Computed values

Crystal	System	Theory	Remark	Result
chlorine-doped β-Ga$_{2}$O$_{3}$ (C2/m) at a doping level of 6.3×10²⁰ cm⁻³ (1.11% of the oxygen sites)	periodic array of neutral dopants, site beside 3 Ga (1 of them tetrahedral), at the undoped r2SCAN lattice, no spin-orbit coupling	TASK on r2SCAN geometries	the same calculation in HSE06 missed its lab check	rise of the absorption edge (undoped host with as many electrons in rigid bands) 0.781 eV; optical effective mass (undoped host with as many electrons in rigid bands) 0.406 m_e; unscreened plasma energy (undoped host with as many electrons in rigid bands) 1.47 eV
GaAs (F-43m) with Sn on 3.12% of the Ga sites (6.9×10²⁰ cm⁻³)	periodic array of neutral dopants, at the undoped r2SCAN lattice, no spin-orbit coupling	LAK on r2SCAN geometries	the same calculation in HSE06 missed its lab check; the sampled k-points may miss some valleys	rise of the absorption edge (undoped host with as many electrons in jellium) 0.636 eV; optical effective mass (undoped host with as many electrons in jellium) 0.211 m_e; unscreened plasma energy (undoped host with as many electrons in jellium) 2.12 eV
Fd-3m Ge_(1−x)Te_x with x = 1.56% (6.8×10²⁰ substitutional Te atoms per cm³)	periodic array of neutral dopants, at the undoped r2SCAN lattice, no spin-orbit coupling, conduction band edge taken at L	TASK on r2SCAN geometries	the same calculation in HSE06 missed its lab check; the sampled k-points may miss some valleys	rise of the absorption edge (undoped host with as many electrons in jellium) 0.665 eV; optical effective mass (undoped host with as many electrons in jellium) 0.193 m_e; unscreened plasma energy (undoped host with as many electrons in jellium) 3.13 eV
InP (F-43m) with Se replacing 3.7% of the P atoms (7.3×10²⁰ cm⁻³)	periodic array of neutral dopants, at the undoped r2SCAN+rVV10 lattice, no spin-orbit coupling	LAK on r2SCAN geometries	the same calculation in HSE06 missed its lab check; the sampled k-points may miss some valleys	rise of the absorption edge (undoped host with as many electrons in jellium) 0.917 eV; optical effective mass (undoped host with as many electrons in jellium) 0.302 m_e; unscreened plasma energy (undoped host with as many electrons in jellium) 1.82 eV